## hexagonal Ca₃CuIn₃Si₂ in P6̄2m
HSE06 hybrid DFT results
theoretical energy gap: 0.00 eV

## cubic KHgTlTe(110) slab in F4̄3m, 5.7-Å-thick slab
GW (G₀W₀@r2SCAN) results
remark: doubtful: the cells may differ in a second way, such as a distortion that only some of them made, so their differences needn't come from the stated change
theoretical energy gap: 2.66 eV

## monoclinic SiGeC₃ in Cm
HSE06 hybrid DFT results
theoretical energy gap: 1.13 eV

## Sc₂Ni₂Zn, (010)-oriented slab, ~8 Å thick, indexed on the ordered crystal's axes, outermost Ni replaced by Co
HISS results
theoretical energy gap: 0.00 eV

## tetragonal Hf₂MnRh(110) slab in P4/mmm, 6.7-Å-thick slab
HSE06 hybrid DFT results
theoretical energy gap: 0.00 eV

## orthorhombic GdSeO₃Cl(010) slab in Pnma, 3.5-Å-thick slab
HSE06 hybrid DFT results
theoretical energy gap: 5.99 eV

## In2Al2BAs5 in R3m, (11-20) surface, 4.0 Å film
HSE06 hybrid DFT results
theoretical energy gap: 2.06 eV

## tetragonal Zr₄VCN₄(110) slab in I4mm, 4.5-Å-thick slab
HSE06 hybrid DFT results
theoretical energy gap: 0.00 eV